DFT results

At the ωB97X-D3(BJ) level, the gas-phase ligand exchange AlH(CH3)2 + SiH2Cl2 → AlH2(CH3) + SiHCl2CH3 shows a Al-H distance (new bond in the first product) of 1.59 Å, a Al-H Mayer bond order (new bond in the first product) of 0.95, a Hirshfeld charge on the Al in the first product of 0.52 e, a Si-C distance (new bond in the second product) of 1.85 Å, a Si-C Mayer bond order (new bond in the second product) of 1.15 and a Hirshfeld charge on the Si in the second product of 0.36 e.
At the ωB97X-D3(BJ) level, gaseous AlH(OSiH3)⁺ (singlet, cation of: hydrido(siloxo)aluminium) shows a Al-H distance (center to ligand) of 1.541 Å, a Al-O distance of 1.607 Å and a H-Al-O angle of 180 degrees.
At the ωB97X-D3(BJ) level, gaseous AlHFCl⁺ (doublet, cation of: chlorofluorohydridoaluminium) shows a Al-H distance of 1.727 Å, a Al-F distance of 1.601 Å, a Al-Cl distance of 2.062 Å, a Cl-Al-F angle of 152 degrees, a Cl-Al-H angle of 72 degrees and a F-Al-H angle of 137 degrees.
According to ωB97X-D3(BJ), the gas-phase ligand exchange AlF3 + Si2H6 → AlHF2 + SiH3SiH2F has a Al-H distance (new bond in the first product) of 1.56 Å, a Al-H Mayer bond order (new bond in the first product) of 0.97, a Hirshfeld charge on the Al in the first product of 0.72 e, a Si-F distance (new bond in the second product) of 1.61 Å, a Si-F Mayer bond order (new bond in the second product) of 1.06 and a Hirshfeld charge on the Si at the reaction site in the second product of 0.33 e.
At the PBE0-D3(BJ) level, gaseous AlHMe2 shows a Al-H distance (centre to ligand) of 1.593 Å, a Al-C distance (centre to ligand) of 1.953 Å, an intrinsic atomic orbital charge on the central Al of 1.03 e and a Bader charge on the central Al of 2.27 e.
At the ωB97X-D3(BJ) level, the pre-reactive complex for the protonolysis reaction AlH(CH3)2 + N2H4 → Al(NH2NH)(CH3)2 + H2 in the gas phase (spin-zero state) shows a Al-H distance (bond that the reaction breaks) of 1.62 Å, a Al-H Mayer bond order (bond that the reaction breaks) of 0.91, a H-N distance (bond that the reaction breaks) of 1.02 Å, a H-N Mayer bond order (bond that the reaction breaks) of 0.97, a Al-N distance (bond that the reaction forms) of 2.08 Å and a Al-N Mayer bond order (bond that the reaction forms) of 0.49.
At the ωB97X-D3(BJ) level, gaseous AlHEt2 (name: diethylhydridoaluminium) shows a Al-H distance (center to ligand) of 1.596 Å, a Al-C distance (center to ligand) of 1.956 Å, a C-Al-C angle of 121 degrees and a C-Al-H angle of 120 degrees.
At the ωB97X-D3(BJ) level, the reactant-side complex (gas-phase ligand exchange, RhH(CO)4 + AlCl3 → RhCl(CO)4 + AlHCl2) (spin-zero state) shows a Al-H distance (bond that the reaction forms) of 2.99 Å and a Al-H Mayer bond order (bond that the reaction forms) of 0.00.